Computed values

At the r2SCAN+U level, Ce2Te4O11 (C2/c) shows a calculated Eg (direct) of 1.54 eV and a calculated band gap with SOC of 1.43 eV.

According to DFT-HSE06, C11H11ClNO5Re (Pc, No. 7) has a calculated Eg (direct) of 3.84 eV, a calculated band gap with SOC of 3.69 eV and a calculated minimum direct band gap with spin-orbit coupling of 3.73 eV.